Calculated properties

With r2SCAN, we obtain for Sr4O2(SO4)S (C222) a crystallographic density Dx of 3.68 g/cc, an energy relative to competing phases of 252 meV per atom and a cohesive energy of 4.87 eV per atom.
Calculations on PtSc2S4 (P-1) with r²SCAN+rVV10 yield a crystallographic density Dx of 4.81 g/cc and a cohesive energy of 5.51 eV per atom.
With r2SCAN, we obtain for Mn2Fe3F15 (C2/c) a crystallographic density Dx of 3.76 g/cc, an energy relative to competing phases of 18 meV per atom and a cohesive energy of 4.37 eV per atom.
With PBEsol, we obtain for LuVGe (I4/mmm) a crystallographic density Dx of 9.29 g/cc and a total density of states (TDOS) at EF of 1.03 per eV per atom.